First-principles data

| Crystal | Symmetry | System | Functional | Remark | Result | experiment |
|---|---|---|---|---|---|---|
| silicon (Si) | - | Bi on a lattice site (Bi_Si), ground-state configuration in each charge state | r²SCAN | one charge would lose its carrier to a band | transition level above valence band (+1/0) 0.78 eV; pressure coefficient of the transition level's height above the valence band (+1/0) -13 meV/GPa; pressure coefficient of the transition level's depth below the conduction band (+1/0) -5 meV/GPa | Si (Fd-3m): defect level below the conduction band 0.069 eV (for Bi, donor, ground state) |
| alpha-cristobalite SiO2 (101) surface, single silanol coverage 4.9 /nm² | - | reaction Hf-O-H* + ZrCl4 → Hf-O-ZrCl3* + HCl (next cycle's ligand exchange; following O-H* + HfCl4 → O-HfCl3* + HCl and then O-HfCl3* + H2O → O-HfCl2(OH)* + HCl and then O-HfCl2(OH)* + H2O → O-HfCl(OH)2* + HCl and then O-HfCl(OH)2* + H2O → O-Hf(OH)3* + HCl; the grafted Hf is bonded to one O and one OH of the surface), 1.63 nm² surface cell | rev-vdW-DF2//r2SCAN+rVV10 | r2SCAN+rVV10 missed its lab check on barriers; a lower path may exist | transition-state energy (relative to the separated reactants) -0.58 eV; reverse barrier (from the adsorbed products) 0.01 eV | - |
| elementary step Al(C2H5)2* + CoCl2* → Al(C2H5)2Cl* + CoCl* on Al/Co-terminated CoAl(110) | - | - | RPBE//rev-vdW-DF2 | this method puts whole depositions too far uphill; the program warned about an electronic state | reaction energy (each species adsorbed separately) -0.54 eV | - |
| single ruthenium adatom on W(110) whose surface layer is a quarter In | - | - | transition-state theory on r2SCAN+rVV10 | not checked against measurements; the added element's arrangement is assumed; the prefactor is assumed, and may be tenfold off | rate per path of exchange with a surface atom (25 °C) 1.8e-23 s⁻¹; rate per path of exchange with a surface atom (100 °C) 2.1e-16 s⁻¹; rate per path of exchange with a surface atom (250 °C) 2.4e-08 s⁻¹; rate per path of exchange with a surface atom (400 °C) 0.00069 s⁻¹ | - |
| the reaction CH3CCH* → CH3CC* + H* on Si-terminated IrSi(011) (axes b < a < c) | - | - | RPBE//rev-vdW-DF2 | - | activation barrier from the adsorbed reactant 1.29 eV; energy of the transition state relative to the gas-phase reactant -0.02 eV | - |
| SiH3Cl* dissociation into SiH2Cl* and H* on Si-terminated C54 TiSi2(111) with 8.8 Si adatoms per nm² | - | surface cell area 1.36 nm² | harmonic transition-state theory on RPBE//rev-vdW-DF2 | - | log10 of the backward rate constant in s⁻¹ (300 °C, per site at unit coverages) -0.7; log10 of the reaction probability per collision from the gas (300 °C) -14.1 | - |
| single tungsten adatom on Cu(100) whose surface layer is a quarter Al | - | - | r2SCAN+rVV10 | the adatom is metastable, as it's lower once it enters or rearranges the surface; functionals disagree on its spin; the added element's arrangement is assumed | energy change on exchange with a surface atom -1.670 eV | - |
| Pca2_1 HfO2 (010) slab in vacuum (6 cation layers) | - | polar axis: c, biaxial strain: +3%, adsorbates: none | r2SCAN on r2SCAN+rVV10 geometries | not checked against measurements | energy of the equally strained crystal that it was cut from relative to the bulk monoclinic (P21/c) phase without strain 120.4 meV per cation | - |
| Ru (0001), bare | - | reaction HfCl4 → HfCl3* + Cl* at a full inhibitor layer of 3-hexyne (bound by hexyne → C6H9* + ½ H2; 3.2 per nm²), less one molecule per cell,, 1.57 nm² supercell | optB88-vdW//r2SCAN+rVV10 | not checked against measurements | reaction energy (from the separated reactants to the adsorbed products) -0.98 eV | - |
| InGaZnO4 quenched into the amorphous state at 270 K ps⁻¹ | - | Ga atom (bonded to 4 O at 1.80 to 1.92 Å), melt-quench model no. 3, without defects | HSE06 on r2SCAN geometries | such values missed their lab check; a learned potential made the glass | quadrupole coupling C_Q of ⁷¹Ga 20.4 MHz | - |
| diplatinum silicide (Pt2Si) | No. 139 | O interstitial defect (O_i) | PBEsol + defect scattering theory | not checked against measurements; spin-orbit coupling would change it | residual resistivity in the dilute limit (averaged over directions) 14.8 μΩ cm per at.% | - |
| H-precovered InN(0001) | - | reaction GaH(g) + H* → GaH2* (insertion in a surface bond) at a surface In atom, θ(H) = 3/4, in-plane cell area 1.30 nm² | transition-state theory on HSE06-D3(BJ)//r2SCAN+rVV10 | not checked against measurements | log10 of the rate constant of crossing the barrier in s⁻¹ (from the adsorbed state, 400 °C) 4.7; log10 of the rate constant of crossing the barrier in s⁻¹ (from the adsorbed state, 550 °C) 6.1; log10 of the rate constant of crossing the barrier in s⁻¹ (from the adsorbed state, 700 °C) 7.2 | - |